Computed values

Experimentally, Sr3Al2As4 (C2/c) has a density of 4.259 g/cm³ (monoclinic, 200 K, from X-ray cell).
Q: What does DFT (r2SCAN) give for Sr₃Al₂As₄ in C2/c?
A: The calculated density is 4.21 g/cc, the decomposition energy (negative if stable) is -39 meV atom⁻¹ and the crystal binding energy relative to isolated atoms is 3.84 eV/atom.

Q: What does r2SCAN+rVV10 give for Li₃AgGe in Cmcm?
A: The calculated density is 4.40 g/cc, the decomposition energy (negative if stable) is 20 meV atom⁻¹, the crystal binding energy relative to isolated atoms is 2.71 eV/atom and the DOS at EF is 0.29 per eV per atom.